Simulation summary

With DFT (r2SCAN), we obtain for CaRh6Sn6 (Immm) a volume of 18 Å³/atom. Calculations on monoclinic C20H8Cl2N4O4 (P21/c, no. 14) with DFT (r2SCAN) yield a r2SCAN gap without the coupling of 2.42 eV.